DFT results

Formula	Space group	Theory	Result	experimental value
CrPSe3	Fdd2	PBE	formation energy from the elements -0.31 eV atom⁻¹	-
alpha-GeSe	-	rev-vdW-DF2	formation energy from the elements -0.25 eV atom⁻¹	formation enthalpy -50.3 kJ/mol (298.15 K, fluorine combustion calorimetry)
AlMo(BO3)2	R-3	r2SCAN+U	density ρ 4.44 g/cm3; decomposition energy ΔE$_{d}$ (compound minus competing phases) -6 meV per atom	-
CrGaLi$_{2}$O$_{4}$	P2/c	HSE06	E$_{g}$ (HSE06) 5.33 eV	-
HfTaMo4	F-43m	PBE	density ρ 11.68 g/cm3; cohesion energy 6.71 eV atom⁻¹; total DOS at the Fermi energy 0.60 per eV per atom	-
TmIr3B2	P6/mmm	PBE	density ρ 15.83 g/cm3; decomposition energy ΔE$_{d}$ (compound minus competing phases) -39 meV per atom; total DOS at the Fermi energy 0.29 per eV per atom	-
O$_{9}$Pd$_{10}$	I$\bar{4}$m2	the learned potential PET-MAD, at its own relaxed structure and not DFT's	volume of the structure optimised with an ML potential alone 12.41 A^3/atom; formation energy (MLIP relaxation, no DFT) -0.433 eV atom⁻¹; ML-potential energy above competing phases at the potential's own optimised structure 120 meV per atom	-
GeSeV$_{6}$	Pm$\bar{3}$	PBE	formation energy from the elements -0.33 eV atom⁻¹	-
FeNaSe$_{2}$	Pna2$_{1}$	r2SCAN+rVV10	density ρ 4.01 g/cm3; cohesion energy 3.60 eV atom⁻¹	-
CdF$_{6}$K$_{2}$Pd	P4/mmm	r²SCAN	density ρ 4.21 g/cm3; decomposition energy ΔE$_{d}$ (compound minus competing phases) 24 meV per atom; cohesion energy 3.61 eV atom⁻¹	-
V2OBr2	I4/mmm	r2SCAN+U+rVV10	density ρ 4.61 g/cm3; decomposition energy ΔE$_{d}$ (compound minus competing phases) 202 meV per atom	-
AgNi(SeO3)2	P21/c	r²SCAN	largest local moment 1.53 μB; saturation magnetic polarisation J$_{s}$ 0.10 T; energy advantage of parallel spin alignment over the best alternative arrangement 23 meV per magnetic atom	-